Calculated properties

formula & symmetry & system & theory & remark & relative energy vs. the P21/m ordering with 0% heteroatomic pairs [meV atom⁻¹] \\
\hline
WMoO6 & P21/m & P21/m order with 33% unlike pairs & revTPSS & doubtful: it includes the strain energy of another functional's geometry & -0.446 \\